formula; space group; system; theory; remark; result
hexagonal Na3Sb; P63/mmc; -; PBEsol on HSE06 bands+SOC; -; "electron mobility averaged over all directions at 300 K 801.3 cm²/(V s); electron mobility (⊥ c, 300 K) 801.0 cm²/(V s); c-axis component of the electron mobility tensor at 300 K 801.8 cm²/(V s); direction-averaged hole drift mobility at 300 K 44.21 cm²/(V s); basal-plane hole mobility at 300 K 60.09 cm²/(V s); hole mobility along the c axis at 300 K 12.46 cm²/(V s)"
Mg3 O4 Zn1; C2/m; biaxial ε_∥ = +0.8%, (010) plane; PBEsol on HSE06 bands+SOC; -; "electron mobility averaged over all directions at 300 K 229.5 cm²/(V s); mean electron mobility in the plane of strain at 300 K 234.9 cm²/(V s); electron mobility perpendicular to the strained plane at 300 K 218.8 cm²/(V s)"
Al1 N3 Sc1 Y1; P3m1; uniaxial strain ∥ [1-100]: +1.6%; PBEsol on HSE06 bands+SOC; -; "electron mobility averaged over all directions at 300 K 465.1 cm²/(V s); electron mobility parallel to the applied stress at 300 K 453.4 cm²/(V s); mean electron mobility transverse to the applied stress at 300 K 471.0 cm²/(V s); direction-averaged hole drift mobility at 300 K 310.3 cm²/(V s); hole mobility along the stress direction at 300 K 221.1 cm²/(V s); mean hole mobility transverse to the applied stress at 300 K 354.9 cm²/(V s)"
In1 N4 Sc1 Y2; Cmmm; uniaxial strain ∥ [010]: -3%; PBEsol on HSE06 bands+SOC; doubtful; "electron mobility averaged over all directions at 300 K 205.2 cm²/(V s); electron mobility parallel to the applied stress at 300 K 88.78 cm²/(V s); mean electron mobility transverse to the applied stress at 300 K 263.4 cm²/(V s); direction-averaged hole drift mobility at 300 K 58.57 cm²/(V s); hole mobility along the stress direction at 300 K 115.8 cm²/(V s); mean hole mobility transverse to the applied stress at 300 K 29.96 cm²/(V s)"
H1 Sb1 Si1; R3m; -; PBEsol on HSE06 bands+SOC; -; "electron mobility averaged over all directions at 300 K 347.9 cm²/(V s); electron mobility (⊥ c, 300 K) 385.2 cm²/(V s); c-axis component of the electron mobility tensor at 300 K 273.5 cm²/(V s)"
Mg2 S1 Te1; R3m; -; PBEsol on HSE06 bands+SOC; -; "electron mobility averaged over all directions at 300 K 247.8 cm²/(V s); electron mobility (⊥ c, 300 K) 235.6 cm²/(V s); c-axis component of the electron mobility tensor at 300 K 272.1 cm²/(V s); direction-averaged hole drift mobility at 300 K 40.89 cm²/(V s); basal-plane hole mobility at 300 K 60.59 cm²/(V s); hole mobility along the c axis at 300 K 1.479 cm²/(V s)"
Al2 In1 N4 Sc1; C2/m; -; PBEsol on HSE06 bands+SOC; -; electron mobility averaged over all directions at 300 K 181.7 cm²/(V s)
InAlPSb; Pmm2; at 6 GPa; PBEsol on HSE06 bands+SOC; -; "electron mobility averaged over all directions at 300 K 557.7 cm²/(V s); direction-averaged hole drift mobility at 300 K 597.2 cm²/(V s)"